When La3Y [P63/mmc] is calculated with WC, the electronic DOS in a window of about ±0.4 eV centered on the Fermi energy is 1.734 states/eV per atom. When CoFe2V [P4/mmm, tetragonal] is calculated with MACE-MPA-0 (machine-learned potential), the volume is 11.9 Å³ per atom. We ran SevenNet-l3i5 (machine-learned potential) on Te substituting for I in γ-CuI [F-43m] (1 in 16) and found that its energy of substitution is 0.40 eV. We ran PBE on the CdMgSe2(11-20) surface [P3m1, trigonal] (4.3 Å film) and found that its E_vac − E_CBM is 3.59 eV. When the InGaAsSb(11-20) surface [R3m, rhombohedral] (8.8 Å film) is calculated with PBE, the average nearest-neighbor distance ⟨dNN⟩ is 2.606 Å, the geometric slab thickness excluding atomic radii is 7.756 Å and the minimum atomic pair distance r_min is 2.506 Å. We ran r2SCAN+D3(BJ)-ATM on the AlGa4InN6(010) surface [Cm, monoclinic] (4.9 Å film) and found that its IP is 5.90 eV. We ran r2SCAN+D3(BJ) on Sn4Se7S [P3m1, trigonal] and found that its D_calc is 5.660 g cm⁻³, its average nearest-neighbor distance ⟨dNN⟩ is 2.671 Å, its unit-cell edge length a is 7.607 Å, its length of lattice vector c is 6.203 Å, its mean S–neighbor distance (3 nearest neighbors) is 2.604 Å and its mean Se–neighbor distance (3 nearest neighbors) is 2.707 Å. We ran PBEsol+U on FeAl6 [Cmcm] and found that its electronic DOS in a window of about ±0.4 eV centered on the Fermi energy is 0.331 states/eV per atom. We ran PBEsol on a substitutional F impurity at the O site (F_{O}) in Mg3O2Se [P-3m1, trigonal] (1 in 8) (remark: doubtful: it includes the strain energy of another functional's geometry) and found that its energy of substitution is 1.21 eV. When CaI2 [P-3m1, trigonal] is calculated with HSE06, the calculated band gap is 4.52 eV. Measurements on it find a band gap of 6.0 eV. When the hcp Ni(0001) surface [P63/mmc, hexagonal] (4.0 Å film) is calculated with vdW-DF-C09, the electronic DOS in a window of about ±0.2 eV centered on the Fermi energy is 1.912 states/eV per atom, the spin polarisation in the vicinity of the Fermi level is -81.72 % and the maximum spin magnetic moment on a single atom is 0.692 μ_B. When a substitutional Pb impurity at the Al site (Pb_{Al}) (next to 2 As and 2 P) in Al4P3As [Amm2, orthorhombic] (12.5% Pb) is calculated with LDA, the unit-cell edge length a is 3.930 Å, the b lattice parameter is 7.865 Å, the length of lattice vector c is 11.15 Å, the doped-site bond distance d_avg, averaged over the 4 nearest neighbours is 2.626 Å and the atomic volume change ΔΩ/Ω0 is 3.977 %.